Computed values

XeF₂ on (2×1) Si₀.₅Ge₀.₅(100) with the dimer dangling bonds saturated by chlorine, one Cl per dimer atom, coverage 0.82 per nm², reacted: split into Xe (unbound), F (on Ge and Si) and F (on Si), 2 Xe-F bonds opened by rev-vdW-DF2//r2SCAN+rVV10 (remark: not checked against measurements; one random arrangement of the alloy; other products may be lower) → adsorption energy of the reacted state relative to the gas-phase molecule (negative if exothermic) -4.77 eV
HfCl4 adsorbed on bare bixbyite In2O3(111), coverage 0.56 per nm², reacted: split into HfCl3 (on In and O) and Cl (on In), 1 Hf-Cl bond opened by rev-vdW-DF2//r2SCAN+rVV10 (remark: not checked against measurements; other products may be lower) → adsorption energy of the reacted state relative to the gas-phase molecule (negative if exothermic) -2.93 eV
atomic Cl adsorbed on amorphous SiO2 with 4.1 Si-CH3 per nm², coverage 0.69 per nm², reacted: on 1 Si, CH3 came loose from the slab, and in the surface 1 Si-C bond opened by r2SCAN+rVV10 (remark: not checked against measurements; one small patch, and a learned potential made the glass; other products may be lower) → adsorption energy of the reacted state relative to the gas-phase molecule (negative if exothermic) -1.25 eV
HF on hydroxylated SrO-terminated tetragonal SrTiO₃(001) with 3.3 μ2-OH (Sr–OH–Sr) and 3.3 lattice OH per nm², coverage 0.83 per nm², reacted: split into F (on Sr) and H (on O), 1 F-H bond opened by r2SCAN+rVV10 (remark: not checked against measurements; the real surface's reconstruction is left out; the surface is metastable, as it has a lower form) → adsorption energy of the reacted state relative to the gas-phase molecule (negative if exothermic) -1.93 eV